Calculated properties

r2SCAN+SOC gives holes in Ba3Cd2Sb4 (C2/m, No. 12) (remark: The undoped crystal's own electrons and holes change the coefficient by 10 μV/K or more up to 10²⁰ per cm³ at 300 K, up to 10²⁰ at 600 K and up to 10²¹ at 900 K, and the second set's often at heavier doping and lower temperature too. Those values, of which some even have their sign reversed, hang on the overlap, and on giving electrons and holes the same relaxation time. r2SCAN can close a real gap. HSE06 gives these bands no gap) a Seebeck coefficient at 600 K (doping 1e+18 per cm³) of -9 μV/K, a Seebeck coefficient at 600 K (doping 1e+19 per cm³) of -7 μV/K, a Seebeck coefficient at 600 K (doping 1e+20 per cm³) of 10 μV/K and a Seebeck coefficient at 600 K (doping 1e+21 per cm³) of 24 μV/K.
r2SCAN+SOC gives holes in ZrNiGe (Pnma, No. 62) (remark: The undoped crystal's own electrons and holes change the coefficient by 10 μV/K or more up to 10²¹ per cm³ at 300 K, up to 10²¹ at 600 K and up to 10²¹ at 900 K, and the second set's often at heavier doping and lower temperature too. Those values, of which some even have their sign reversed, hang on the overlap, and on giving electrons and holes the same relaxation time. HSE06 gives these bands no gap) a Seebeck coefficient at 600 K (doping 1e+18 per cm³) of -53 μV/K, a Seebeck coefficient at 600 K (doping 1e+19 per cm³) of -53 μV/K, a Seebeck coefficient at 600 K (doping 1e+20 per cm³) of -47 μV/K and a Seebeck coefficient at 600 K (doping 1e+21 per cm³) of 13 μV/K.
r2SCAN+SOC gives electrons in the conduction band of Cu2InGaTe4 (I-42m, No. 121) (remark: The undoped crystal's own electrons and holes change the coefficient by 10 μV/K or more up to 10¹⁸ per cm³ at 300 K, up to 10¹⁹ at 600 K and up to 10¹⁹ at 900 K, and the second set's often at heavier doping and lower temperature too. Those values hang on the gap, and on giving electrons and holes the same relaxation time. r2SCAN usually makes a gap too narrow. HSE06 gives these bands a gap of 0.62 eV) a Seebeck coefficient at 600 K (doping 1e+18 per cm³) of -122 μV/K, a Seebeck coefficient at 600 K (doping 1e+19 per cm³) of -189 μV/K and a Seebeck coefficient at 600 K (doping 1e+20 per cm³) of -95 μV/K.
r2SCAN+SOC predicts that electrons in the conduction band of ordered MgSe0.75S0.25 (R3m, No. 160) has a Seebeck coefficient at 600 K (doping 1e+18 per cm³) of -399 μV/K, a Seebeck coefficient at 600 K (doping 1e+19 per cm³) of -210 μV/K and a Seebeck coefficient at 600 K (doping 1e+20 per cm³) of -80 μV/K.